| Formula | Case | Functional | Remark | Result |
|---|---|---|---|---|
| non-crystalline SiO2 with 4.1 surface OH groups per square nanometer | hexanethiol adsorbed, 1.45 nm² cell, gas at 10 Pa | transition-state theory on HSE06-D3(BJ)//r²SCAN+rVV10 | not checked against measurements; one patch of a glass that a learned potential made; the slab has a lower form | log10 of the equilibrium fractional coverage by the intact molecule, ignoring reactions (250 °C) -3.5 |
| a-MoO3 surface (4.1 OH nm⁻²) representing the native oxide of molybdenum | tricarbonyl(trimethylenemethane)ruthenium adsorbed on a full inhibitor layer of acetic acid (bound by AcOH + OH* → C2H3O2* + H2O; 4.1 per nm²), less one molecule per cell,, 1.46 nm² cell, gas at 10 Pa | transition-state theory on rev-vdW-DF2//r²SCAN+rVV10 | not checked against measurements; a structure isn't fully relaxed; one patch of a glass that a learned potential made; the reference layer relaxed to a lower form; with estimated vibrations | log10 of the equilibrium fractional coverage by the intact molecule, ignoring reactions (250 °C) -9.9 |
| amorphous Si3N4 with 4.3 NH2 and 4.3 NH per nm² | (dimethylamino)trimethylsilane adsorbed, 1.16 nm² cell, gas at 10 Pa | transition-state theory on HSE06-D3(BJ)//r²SCAN+rVV10 | not checked against measurements; one patch of a glass that a learned potential made; the slab has a lower form | log10 of the equilibrium fractional coverage by the intact molecule, ignoring reactions (250 °C) -7.2 |
| bare Ru(0001) slab | HfCl4 adsorbed on a full inhibitor layer of pivalic acid (bound by tBuCOOH → C5H9O2* + ½ H2; 3.8 per nm²), less one molecule per cell,, 1.57 nm² cell, gas at 10 Pa | transition-state theory on r²SCAN+rVV10 | not checked against measurements; it binds more strongly between the inhibitors; with estimated vibrations | log10 of the equilibrium fractional coverage by the intact molecule, ignoring reactions (250 °C) -8.1 |
| pristine (100) surface of TiN | bis(ethylcyclopentadienyl)ruthenium adsorbed on a full inhibitor layer of trichloro(propyl)silane (bound by Si(nPr)Cl3 → SiC3H7Cl2* + Cl*; 1.7 per nm²), less one molecule per cell,, 1.78 nm² cell, gas at 10 Pa | transition-state theory on r²SCAN+rVV10 | not checked against measurements; with estimated vibrations | log10 of the equilibrium fractional coverage by the intact molecule, ignoring reactions (250 °C) -0.1 |
| non-crystalline Al2O3 with 7.2 surface OH groups per square nanometer | MoOCl4 adsorbed on a full inhibitor layer of butylphosphonic acid (bound by BuPO3H2 + OH* → PC4H10O3* + H2O; 5.4 per nm²), less one molecule per cell,, 1.11 nm² cell, gas at 10 Pa | transition-state theory on optB88-vdW//r²SCAN+rVV10 | not checked against measurements; one patch of a glass that a learned potential made; the reference layer relaxed to a lower form; the slab has a lower form; with estimated vibrations | log10 of the equilibrium fractional coverage by the intact molecule, ignoring reactions (400 °C) -5.3 |
| amorphous WO3 with 4.1 OH per nm² (a model of tungsten's native oxide) | tetrakis(dimethylamido)hafnium adsorbed on a full inhibitor layer of trimethoxy(propyl)silane (bound by Si(nPr)(OMe)3 + H* → SiC5H13O2* + CH4O; 2.0 per nm²), less one molecule per cell,, 1.46 nm² cell, gas at 10 Pa | transition-state theory on optB88-vdW//r²SCAN+rVV10 | not checked against measurements; one patch of a glass that a learned potential made; with estimated vibrations | log10 of the equilibrium fractional coverage by the intact molecule, ignoring reactions (250 °C) -2.5 |
| bare W(110) slab | Mo(CO)6 adsorbed on a full inhibitor layer of aniline (bound by aniline → C6H6N* + ½ H2; 2.0 per nm²), 1.48 nm² cell, gas at 10 Pa | transition-state theory on optB88-vdW//r²SCAN+rVV10 | not checked against measurements; with estimated vibrations | log10 of the equilibrium fractional coverage by the intact molecule, ignoring reactions (250 °C) -8.7 |
| bare Mo(110) | benzoic acid adsorbed, 1.12 nm² cell, gas at 10 Pa | transition-state theory on optB88-vdW//r²SCAN+rVV10 | not checked against measurements | log10 of the equilibrium fractional coverage by the intact molecule, ignoring reactions (250 °C) 0.0 |
| non-crystalline HfO2 with 6.7 surface OH groups per square nanometer | methoxytrimethylsilane adsorbed, 1.19 nm² cell, gas at 10 Pa | transition-state theory on HSE06-D3(BJ)//r²SCAN+rVV10 | not checked against measurements; one patch of a glass that a learned potential made | log10 of the equilibrium fractional coverage by the intact molecule, ignoring reactions (250 °C) -2.1 |
| AlN(0001) surface terminated by NH2 on three quarters of the top Al and by NH3 on the remaining quarter | aniline adsorbed, 1.00 nm² cell, gas at 10 Pa | transition-state theory on HSE06-D3(BJ)//r²SCAN+rVV10 | not checked against measurements; the polar slab has an unscreened field | log10 of the equilibrium fractional coverage by the intact molecule, ignoring reactions (250 °C) -7.1 |
| non-crystalline Ta2O5 with 4.7 surface OH groups per square nanometer | tetrakis(dimethylamido)hafnium adsorbed on a full inhibitor layer of acetic acid (bound by AcOH + OH* → C2H3O2* + H2O; 3.9 per nm²), less one molecule per cell,, 1.27 nm² cell, gas at 10 Pa | transition-state theory on rev-vdW-DF2//r²SCAN+rVV10 | not checked against measurements; one patch of a glass that a learned potential made; the slab has a lower form; with estimated vibrations | log10 of the equilibrium fractional coverage by the intact molecule, ignoring reactions (250 °C) -10.4 |
| bare Cu(111) slab | bis(cyclopentadienyl)cobalt adsorbed on a full inhibitor layer of aniline (bound by aniline → C6H6N* + ½ H2; 5.4 per nm²), 1.48 nm² cell, gas at 10 Pa | transition-state theory on optB88-vdW//r²SCAN+rVV10 | not checked against measurements; with estimated vibrations | log10 of the equilibrium fractional coverage by the intact molecule, ignoring reactions (250 °C) -5.9 |
| amorphous TiO2 with 4.1 OH per nm² | H2 adsorbed on a full inhibitor layer of trimethoxy(propyl)silane (bound by Si(nPr)(OMe)3 + H* → SiC5H13O2* + CH4O; 2.0 per nm²), 1.46 nm² cell, gas at 10 Pa | transition-state theory on HSE06-D3(BJ)//r²SCAN+rVV10 | r2SCAN+rVV10 missed its lab check on layers' densities and losses; one patch of a glass that a learned potential made | log10 of the equilibrium fractional coverage by the intact molecule, ignoring reactions (250 °C) -8.9 |
| hydroxylated m-ZrO2(-111) surface (4.5 bridging OH/nm²) | tetrakis(dimethylamido)hafnium adsorbed on a full inhibitor layer of butanethiol (bound by BuSH + OH* → C4H9S* + H2O; 3.0 per nm²), less one molecule per cell,, 1.33 nm² cell, gas at 10 Pa | transition-state theory on rev-vdW-DF2//r²SCAN+rVV10 | not checked against measurements; with estimated vibrations | log10 of the equilibrium fractional coverage by the intact molecule, ignoring reactions (250 °C) -11.5 |
| wurtzite-structure (B4) CoO(0001) with 5.7 bridging OH per nm², standing in for the native oxide of cobalt | HfCl4 adsorbed on a full inhibitor layer of aniline (bound by aniline + OH* → C6H6N* + H2O; 3.6 per nm²), 1.40 nm² cell, gas at 10 Pa | transition-state theory on HSE06-D3(BJ)//r²SCAN+rVV10 | not checked against measurements; with estimated vibrations | log10 of the equilibrium fractional coverage by the intact molecule, ignoring reactions (250 °C) 0.0 |
| bare Pt(111) slab | HfCl4 adsorbed on a full inhibitor layer of acetic acid (bound by AcOH → C2H3O2* + ½ H2; 7.2 per nm²), less one molecule per cell,, 1.67 nm² cell, gas at 10 Pa | transition-state theory on rev-vdW-DF2//r²SCAN+rVV10 | not checked against measurements; with estimated vibrations | log10 of the equilibrium fractional coverage by the intact molecule, ignoring reactions (250 °C) -6.4 |